orthorhombic ordered Al₀.₅In₁.₅O₃ (No. 44) was studied in HSE06, where its theoretical band gap equals 2.6 eV.